Calculated properties

DFT-PBEsol run on CrAsSe (Pca21), neutral Se-on-Cr antisite, 24-atom cell finished: avg. 1NN radial relaxation around the defect (+ outward, − inward) = 0.178 Å, maximum change in position of a host atom = 0.242 Å
DFT-r2SCAN run on monoclinic GaAlS₂Se (Cm), neutral vacant S site (2-fold site), simulation box of 30 atoms finished: avg. 1NN radial relaxation around the defect (+ outward, − inward) = -0.331 Å, maximum change in position of a host atom = 0.529 Å
DFT-r2SCAN run on triclinic Al₇P₃As₄ (P1), neutral As antisite on the P site (site 3 of 3), simulation box of 28 atoms finished: avg. 1NN radial relaxation around the defect (+ outward, − inward) = 0.059 Å, maximum change in position of a host atom = 0.064 Å
DFT-r2SCAN run on monoclinic Hf₃Rh₂NiInAl₂ (Cm), neutral Hf antisite on the Al site, simulation box of 27 atoms (remark: doubtful: the result may have an error that comes from the set-up or the analysis) finished: avg. 1NN radial relaxation around the defect (+ outward, − inward) = 0.155 Å